Computed values

Task: estimate the PBEsol on r2SCAN+rVV10 geometries result for a free-standing (110) film of 8 cation layers cut from α-PbO2-type (Pbcn) GeO2 (indexed on a 4.3 × 5.3 × 4.8 Å cell, bare) (remark: not checked against measurements).
Answer: E_surf (mean of both faces) 1.3 J/m2, E − E_bulk(rutile, P42/mnm) 263.4 meV per cation, bulk energy difference ΔE (parent crystal minus P42/mnm rutile) 98.0 meV per cation and absolute vacuum-level difference between the two surfaces 0.00 eV

Q: What does r²SCAN give for a Ga atom (bonded to 4 O; 3.42 Å from the defect) at an O vacancy with one H 2.1 Å away (charge -1; as H on metal; the missing O was bonded to 1 Ga and 3 Zn; the metals nearest to the vacant site are Ga at 1.7 Å, Zn at 1.8 Å, Zn at 2.0 Å, Zn at 2.6 Å and Zn at 2.7 Å) in amorphous phase of InGaZnO4 (270 K/ps quench) (remark: such values missed their lab check; a learned potential made the glass; it may ionize in a larger cell; metals trap two of the electrons, and in HSE06 such forms are almost never as stable as charge +1; includes a lasting rearrangement of the glass)?
A: The gallium-71 quadrupolar coupling C_Q is 20.5 MHz and the asymmetry η_Q of the quadrupole coupling tensor is 0.54.

Q: What does r²SCAN give for an In atom (bonded to 6 O at 2.12 to 2.40 Å) in a-InZnO (In:Zn = 2:1) (undefected host, quenched structure no. 4) (remark: such values missed their lab check, which had only other elements; a learned potential made the glass)?
A: The ¹¹⁵In C_Q is -226 MHz and the asymmetry η_Q of the quadrupole coupling tensor is 0.41.

Q: What does RPBE give for Fe_4 cluster adsorbed on Ti(0001) (most stable structure located, not reacted with the substrate) (remark: the same calculation in r2SCAN+rVV10 missed its lab check; the slab's magnetism may be an artefact; its magnetic state differs between methods)?
A: The cluster binding energy per atom vs. separated adatoms on the surface (positive = bound) is 0.16 eV, the E_f/atom, referenced to the bulk metal is 0.26 eV, the E_b = (E_slab + n E_atom − E_cluster/slab)/n is 4.01 eV and the splitting energy into 2-atom + 2-atom adsorbed clusters is 0.39 eV.

Q: What does rev-vdW-DF2 give for Rh(acac)(cod) adsorbed on Rh(111) precovered with 7.6 O per nm² (1.57 nm² cell, acac: acetylacetonate, cod: 1,5-cyclooctadiene) (remark: the layer rearranges into a higher form than its reference, and a lower one may exist; the layer has a lower arrangement that the search missed; the search may have missed a lower arrangement of the layer)?
A: The sum of net atomic Bader charges over the adsorbate is 0.58 e, the Δφ on adsorption is -1.72 eV and the maximum harmonic vibrational wavenumber of the adsorbate is 3066 cm-1.

Q: What does rev-vdW-DF2 give for an ordered monolayer of the thiol C11H22S (R-SH → RS* + H*, R = undec-10-enyl, H* on a surface anion) on bare m-ZrO2(-111) surface (coverage 2.25 molecules nm⁻², 1 per surface cell) (remark: this kind of calculation missed its lab check; such changes were mostly too negative)?
A: The ΔWF upon coating (vacuum-level offset, band bending not included) is -0.67 eV.

Task: estimate the PBE0-D3(BJ) on r2SCAN+rVV10 geometries result for the reaction Al-O + CH3OH → Al-OCH3 + H-O of one molecule with one Al-O bond in LaAlO3 (amorphous) (for cleavage of one typical Al–O bond of length 1.72 Å, Al center bound to 4 O, departing O bound to 1 Al and 2 La, angles at O of 127° and 127° to the bond) (remark: a learned potential made the glass).
Answer: computed HOMO–LUMO gap at Γ of the initial molecule-free cell 6.04 eV

Task: estimate the r2SCAN+rVV10 result for a threefold-coordinated Si atom with one dangling bond and three Si neighbours, near the interface between HfO2 and Si(001) (0.7 Å into the Si from interface 2, the lower (001) face of Si against HfO2, total charge 0, reaction: Si• + H2S → Si-SH + H) (remark: one path at one site in one model; a route with other bond changes is lower; the released atom ends up bonded, not free; not checked against measurements).
Answer: apparent reaction barrier measured from the isolated neutral dangling bond and gaseous H2S 0.01 eV

Task: estimate the r2SCAN+rVV10 result for Pbcn-phase HfO2 with Sr and Mo substituting 3.12% and 3.12% of the cations, respectively (zero pressure, one Hf30SrMoO64 SQS) (remark: not checked against measurements).
Answer: energy referenced to the polar Pca21 structure 48.5 meV per formula unit

Task: estimate the transition-state theory on r2SCAN+rVV10 result for a single W adatom on Cu(111) with Ge in a quarter of its top layer (remark: not checked against measurements; the adatom is metastable, as it's lower once it enters or rearranges the surface; functionals disagree on its spin; the added element's arrangement is assumed; the prefactor is assumed, and may be tenfold off; only a scale, as the barrier is under 3 kT).
Answer: single-path rate of place exchange between adatom and surface atom at 400 °C 1e+12 s⁻¹

Task: estimate the HSE06-D3(BJ)//r2SCAN+rVV10 result for the reaction GeH4(g) → GeH3* + H* (dissociative adsorption; GeH3 goes to the In atom and H to the P atom) at the two atoms of one dimer (bare In and bare P) on clean InP(001)-2×4 with mixed dimers (2.77 nm² cell) (remark: not checked against measurements).
Answer: adsorption energy prior to reaction (negative values indicate binding) -0.42 eV and product energy relative to the isolated reactants -0.97 eV

Task: estimate the r²SCAN result for an O atom (bonded to 1 In and 3 Ga; 3.17 Å from the defect) at interstitial H (charge +1; as a hydroxyl; nearest metals Ga at 2.5 Å, In at 2.6 Å, Ga at 2.6 Å, In at 2.6 Å and Ga at 2.7 Å) in a-InGaO (In:Ga = 1:5) (remark: not checked against measurements; a learned potential made the glass; without the cell's charged background, about 0.2 eV higher per unit of positive charge; with the core hole its sign may differ).
Answer: O 1s binding energy shift without final-state effects, relative to the O average in the defect-free film 0.38 eV and initial-state contribution to the O 1s binding energy shift, referenced to the same atom with no defect present 0.11 eV

Q: What does DD-r2SCAN give for the (V_O–F_O) defect complex in quartz (silicon(IV) oxide) (No. 154) (total magnetic moment 1 μB for q = 0 and 0 μB for q = -1, metastable configuration at q = -1) (remark: such values missed their lab check)?
A: The emission linewidth at 0 K for electron capture by the 0 charge state is 0.66 eV and the photoluminescence linewidth at 0 K for recombination of a valence-band hole with the defect in charge state -1 is 0.68 eV.

Q: What does HSE06-D3(BJ) on r2SCAN+rVV10 geometries give for one HF molecule on free-standing graphene with an N_4V_2 defect (a divacancy whose 4 rim atoms are N) (remark: r2SCAN+rVV10 missed its lab check on the few such cases measured; partly strain, at r2SCAN+rVV10's lattice constant)?
A: The saddle-point energy for passage through the sheet, referenced to the gas phase is 3.60 eV and the diffusion barrier through the sheet, starting from the physisorption site is 4.19 eV.

Q: What does r2SCAN-D4/SMD//B3LYP-D4 with no outer waters give for the aqueous conversion of [Ge(C2H4O2)(OH)(H2O)]⁺ (distorted trigonal pyramidal, singlet, ligand bound by 1 carboxyl O, protonated at carboxyl O) to [Ge(C2H3O2)(H2O)2]⁺ (trigonal pyramidal, singlet, ligand bound by 1 carboxyl O) (balanced by liquid water; ligand, in any protonation state: acetate) (remark: not checked against measurements)?
A: The standard free energy change ΔG° at 25 °C is 13.4 kJ/mol.

Task: estimate the r²SCAN result for copper on the gallium site at the undissociated screw dislocation in cubic gallium monoarsenide (No. 216) (Burgers vector 1/2⟨110⟩, line along ⟨110⟩, core structure: glide set, reconstructed with a double period, one defect per 16.0 Å of line).
Answer: nearest-neighbor distance of Cu in bulk, q = -2 2.35 angstrom and Löwdin charge of Cu in the bulk, charge state -2 0.74 e

Task: estimate the r²SCAN result for a Ga atom (bonded to 4 O at 1.82 to 1.90 Å) in amorphous oxide with a metal composition of In:Ga:Zn = 1:4:1 (undefected host, quenched structure no. 5) (remark: such values missed their lab check; a learned potential made the glass).
Answer: gallium-71 quadrupolar coupling C_Q -14.8 MHz and asymmetry η_Q of the quadrupole coupling tensor 0.61

Q: What does r²SCAN give for the (Si_Hf–P_Si) defect complex in tetragonal hafnium(IV) silicate (No. 141) (charge -1, C1 symmetry, local vibrational mode: the only one, mainly a stretch of O-P) (remark: may lie within the host's longitudinal optical band)?
A: The fractional contribution to the kinetic energy of the mode from one oxygen atom located 1.50 Å from the defect phosphorus is 0.41, the fractional contribution of the defect's phosphorus atom to the kinetic energy of the mode is 0.36, the fractional contribution to the kinetic energy of the mode from one oxygen atom located 1.55 Å from the defect phosphorus is 0.04, the fractional contribution to the kinetic energy of the mode from one oxygen atom located 1.56 Å from the defect phosphorus is 0.04 and the vibration angle of the defect's P atom with respect to the c-axis is 27 degrees.

Q: What does rev-vdW-DF2 give for the band of the antisymmetric Si-N stretch of NH bonded to two Si (2 modes per cell) at the reacting site before the step N-H* + MoF6 → N-MoF5* + HF on (0001) face of beta-Si3N4 carrying 6.0 NH2 sites and 6.0 NH sites per nm² (cell area 1.5 nm²) (remark: not checked against measurements; other bonds also changed, which the equation doesn't show; less sure, as it couples to atoms that were held)?
A: The IR intensity per cell with the field normal to the surface is 6.4 km/mol.

Q: What does r2SCAN+rVV10 give for the band of the O-H stretch of hydrogen-bonded OH bonded to Si (9 modes per cell) at the reacting site before the step O-H* + MoO2Cl2 → O-MoO2Cl* + HCl on OH-functionalized 4H-SiC(0001) with one group per top-layer Si atom (cell area 1.0 nm²) (remark: an idealized termination)?
A: The harmonic vibrational frequency of the band's lowest mode is 3636 cm-1 and the highest harmonic frequency in the band is 3663 cm-1.

Task: estimate the binary-encounter-Bethe (BEB) theory on G0W0 levels//ωB97X-D3(BJ) result for gaseous In(OH)(Me-amd)2 (name: bis(N,N'-dimethylacetamidinato)(hydroxo)indium) (remark: this method missed its lab check).
Answer: maximum total electron ionization cross section σ_max 38.7 Å²

Task: estimate the DD-RSH-CAM result for Ru_Mg in cubic MgZn7Se8 (No. 216) (atomically ordered alloy) (remark: less sure for a partly filled d or f shell; a charge may not be stable).
Answer: double donor level (+1/+2) above E_v 0.58 eV, double donor level (+1/+2) below E_c 2.62 eV, donor level (0/+1) above E_v 0.78 eV and donor ionization energy (0/+1) 2.42 eV

Q: What does PBEsol on HSE06 geometries give for the (H_i–Ca_Ga) defect complex in gallium mononitride (charge +1, spin 1/2, about C1 symmetry, nucleus: N with 3 Ga at 1.96 to 1.98 Å and 1 Ca at 2.28 Å, with the most spin)?
A: The ¹⁴N isotropic hyperfine coupling constant is 10.6 MHz, the dipolar hyperfine coupling T of ¹⁴N (A∥ = A_iso + 2T) is 15.4 MHz, the ¹⁴N NQCC is 0.29 MHz and the N↑ − N↓ in the atom's Voronoi cell is 0.336 electrons.

Q: What does TASK give for N-vacancy defect near the interface between Si3N4 and GaN(1-100) (layer: amorphous Si3N4, distance from interface 2: 4.1 Å, bonded atoms: 3 Si) (remark: one site in one model; one charge is only metastable; the same calculation in HSE06 missed its lab check)?
A: The +1/0 trap level above the GaN valence band edge is 3.58 eV, the +1/-1 trap level above the GaN valence band edge is 3.48 eV and the 0/-1 trap level above the GaN valence band edge is 3.38 eV.